Calculations on a substitutional In impurity paired with a substitutional Si impurity (InGe–SiGe) in Ge-I (trigonal C_3v center with net charge -1, cell parameters taken from experiment) with RPBE yield a Si–Ge separation averaged over 3 neighbours of the defect's silicon atom (64-site supercell, single-k-point sampling) of 2.376 Å.